DFT results

* Cu2AuIn4 (C2/m): DFT (PBEsol) mean distance from the Cu site to its 8 nearest neighbours 2.691 Å
* CuPd₃Au₂Sn₈ (Pm): DFT (r2SCAN) mean distance from the Cu site to its 8 nearest neighbours 2.747 Å
* CoCuAuAgSn₄ (Cm): DFT (PBEsol) mean distance from the Cu site to its 8 nearest neighbours 2.676 Å